Simulation summary

Q: What does RPBE-D3//r2SCAN+rVV10 give for dicobalt hexacarbonyl tert-butylacetylene adsorbed on Ge(100)-(2×1), with one H on each dimer atom (0.78 intact molecules per nm²) (remark: not checked against measurements)?
A: The adsorption energy (negative if bound) is -0.57 eV.

Task: estimate the r2SCAN result for the Al_Si substitutional defect at the coincidence-site-lattice interface of Si-terminated CoSi2(111) with β-phase Si3N4(0001) (areal solute density 1/0.49 nm⁻², commensurate 4:1 surface cells, θ = 0°, ε(Si3N4) = -1.2%, -1.2%) (remark: not checked against measurements; an idealized interface, with no sites tried inside the Si3N4; the fracture surfaces are metastable; includes a transfer of charge that parted faces wouldn't have).
Answer: free-surface segregation energy from a substitutional site in bulk CoSi2 (negative if bound) (solute on the Si3N4 fracture surface) 1.07 eV